DFT results

formula & system & method & remark & result \\
\hline
isolated system of one neutral neon atom and one neutral tin atom & lowest state found, impact parameter b = 0, vs. E$_{cm}$ & scalar-relativistic PBE0 & not checked against measurements & internuclear separation at closest approach for E = 1 eV 2.051 Å; internuclear separation at closest approach for E = 3 eV 1.770 Å; internuclear separation at closest approach for E = 10 eV 1.478 Å; internuclear separation at closest approach for E = 30 eV 1.232 Å; internuclear separation at closest approach for E = 100 eV 0.974 Å; internuclear separation at closest approach for E = 300 eV 0.725 Å \\
isolated system of one neutral potassium atom and one neutral thallium atom & lowest state found, impact parameter b = 0, vs. E$_{cm}$ & scalar-relativistic r²SCAN & not checked against measurements & internuclear separation at closest approach for E = 300 eV 0.880 Å; internuclear separation at closest approach for E = 1000 eV 0.637 Å; internuclear separation at closest approach for E = 3000 eV 0.4465 Å \\
an isolated pair of neutral Cr and I atoms & lowest electronic state found, head-on collision, by centre-of-mass energy & scalar-relativistic LDA & not checked against measurements & internuclear separation at closest approach for E = 1 eV 1.871 Å; internuclear separation at closest approach for E = 3 eV 1.794 Å; internuclear separation at closest approach for E = 10 eV 1.629 Å; internuclear separation at closest approach for E = 30 eV 1.406 Å; internuclear separation at closest approach for E = 100 eV 1.122 Å; internuclear separation at closest approach for E = 300 eV 0.865 Å \\
isolated system of one neutral aluminum atom and one neutral gallium atom & lowest state found, impact parameter b = 0, vs. E$_{cm}$ & scalar-relativistic r²SCAN & not checked against measurements & internuclear separation at closest approach for E = 1 eV 1.819 Å; internuclear separation at closest approach for E = 3 eV 1.692 Å; internuclear separation at closest approach for E = 10 eV 1.458 Å; internuclear separation at closest approach for E = 30 eV 1.182 Å; internuclear separation at closest approach for E = 100 eV 0.897 Å; internuclear separation at closest approach for E = 300 eV 0.684 Å \\
isolated system of one neutral silicon atom and one neutral palladium atom & lowest state found, impact parameter b = 0, vs. E$_{cm}$ & scalar-relativistic PBE0 & not checked against measurements & internuclear separation at closest approach for E = 1 eV 1.640 Å; internuclear separation at closest approach for E = 3 eV 1.570 Å; internuclear separation at closest approach for E = 10 eV 1.425 Å; internuclear separation at closest approach for E = 30 eV 1.232 Å; internuclear separation at closest approach for E = 100 eV 0.996 Å; internuclear separation at closest approach for E = 300 eV 0.770 Å \\
isolated system of one neutral magnesium atom and one neutral germanium atom & lowest state found, impact parameter b = 0, vs. E$_{cm}$ & scalar-relativistic Hartree-Fock & not checked against measurements & internuclear separation at closest approach for E = 1000 eV 0.4562 Å; internuclear separation at closest approach for E = 3000 eV 0.302 Å \\
isolated system of one neutral ruthenium atom and one neutral tin atom & lowest state found, impact parameter b = 0, vs. E$_{cm}$ & scalar-relativistic r²SCAN & not checked against measurements & internuclear separation at closest approach for E = 1000 eV 0.705 Å; internuclear separation at closest approach for E = 3000 eV 0.508 Å \\
isolated system of one neutral chlorine atom and one neutral lutetium atom & lowest state found, impact parameter b = 0, vs. E$_{cm}$ & scalar-relativistic PBE0 & not checked against measurements & internuclear separation at closest approach for E = 1 eV 1.734 Å; internuclear separation at closest approach for E = 3 eV 1.678 Å; internuclear separation at closest approach for E = 10 eV 1.542 Å; internuclear separation at closest approach for E = 30 eV 1.335 Å; internuclear separation at closest approach for E = 100 eV 1.055 Å; internuclear separation at closest approach for E = 300 eV 0.816 Å \\
isolated system of one neutral beryllium atom and one neutral iodine atom & lowest state found, impact parameter b = 0, vs. E$_{cm}$ & scalar-relativistic MP2 & not checked against measurements & internuclear separation at closest approach for E = 1 eV 1.622 Å; internuclear separation at closest approach for E = 3 eV 1.541 Å; internuclear separation at closest approach for E = 10 eV 1.369 Å; internuclear separation at closest approach for E = 30 eV 1.132 Å; internuclear separation at closest approach for E = 100 eV 0.829 Å; internuclear separation at closest approach for E = 300 eV 0.595 Å \\
isolated system of one neutral sulfur atom and one neutral manganese atom & lowest state found, impact parameter b = 0, vs. E$_{cm}$ & scalar-relativistic PBE0 & not checked against measurements & internuclear separation at closest approach for E = 1 eV 1.588 Å; internuclear separation at closest approach for E = 3 eV 1.520 Å; internuclear separation at closest approach for E = 10 eV 1.368 Å; internuclear separation at closest approach for E = 30 eV 1.155 Å; internuclear separation at closest approach for E = 100 eV 0.898 Å; internuclear separation at closest approach for E = 300 eV 0.690 Å \\
isolated system of one neutral magnesium atom and one neutral palladium atom & lowest state found, impact parameter b = 0, vs. E$_{cm}$ & scalar-relativistic Hartree-Fock & not checked against measurements & internuclear separation at closest approach for E = 1 eV 1.911 Å; internuclear separation at closest approach for E = 3 eV 1.738 Å; internuclear separation at closest approach for E = 10 eV 1.495 Å; internuclear separation at closest approach for E = 30 eV 1.255 Å; internuclear separation at closest approach for E = 100 eV 0.988 Å; internuclear separation at closest approach for E = 300 eV 0.741 Å \\
isolated system of one neutral krypton atom and one neutral tin atom & lowest state found, impact parameter b = 0, vs. E$_{cm}$ & scalar-relativistic MP2 & not checked against measurements & internuclear separation at closest approach for E = 1000 eV 0.681 Å; internuclear separation at closest approach for E = 3000 eV 0.4786 Å \\
isolated system of one neutral silver atom and one neutral indium atom & lowest state found, impact parameter b = 0, vs. E$_{cm}$ & scalar-relativistic r²SCAN & not checked against measurements & internuclear separation at closest approach for E = 1000 eV 0.713 Å; internuclear separation at closest approach for E = 3000 eV 0.515 Å \\
isolated system of one neutral rubidium atom and one neutral lead atom & lowest state found, impact parameter b = 0, vs. E$_{cm}$ & scalar-relativistic MP2 & not checked against measurements; lacks spin-orbit coupling, which matters here & internuclear separation at closest approach for E = 1 eV 2.462 Å; internuclear separation at closest approach for E = 3 eV 2.257 Å; internuclear separation at closest approach for E = 10 eV 1.916 Å; internuclear separation at closest approach for E = 30 eV 1.594 Å; internuclear separation at closest approach for E = 100 eV 1.256 Å \\
isolated system of one neutral nickel atom and one neutral thallium atom & lowest state found, impact parameter b = 0, vs. E$_{cm}$ & scalar-relativistic Hartree-Fock & not checked against measurements; lacks spin-orbit coupling, which matters here & internuclear separation at closest approach for E = 3 eV 2.078 Å; internuclear separation at closest approach for E = 10 eV 1.730 Å; internuclear separation at closest approach for E = 30 eV 1.446 Å; internuclear separation at closest approach for E = 100 eV 1.152 Å \\
isolated system of one neutral chlorine atom and one neutral gallium atom & lowest state found, impact parameter b = 0, vs. E$_{cm}$ & scalar-relativistic r²SCAN & not checked against measurements & internuclear separation at closest approach for E = 1000 eV 0.505 Å; internuclear separation at closest approach for E = 3000 eV 0.3345 Å \\